Simulation summary

Zn replacing In (Zn_In) in cubic spinel cadmium indate (1 in 16) was studied in r2SCAN+D3(BJ), where its M_tot per cell equals 1 μ_B and its largest atomic spin magnetic moment equals 0.117 μ_B. Zn replacing Pd (Zn_Pd) in L12 FePd3 (1 in 24) was studied in DFT-PBEsol, where its density of states within about 0.4 eV of the Fermi energy equals 1.000 states/eV per atom, its near-EF spin polarization equals -55.58 %, its M_tot per cell equals 33.49 μ_B and its largest atomic spin magnetic moment equals 3.318 μ_B. As replacing O (As_O) in a sheet of OsTlOCl4 (1 in 4) was studied in DFT-PBEsol, where its WF equals 6.2 eV. Within DFT-PBEsol, a (100)-oriented orthorhombic Zn2NBr surface (space group Pna2_1, #33) (15.5 Å film) is found to have an ionization potential (IP) of 5.7 eV.